Calculated properties

Ag2PdSn (space group P21/m) was studied in WC, where its DOS near EF (about ±0.2 eV) equals 0.370 states/eV per atom.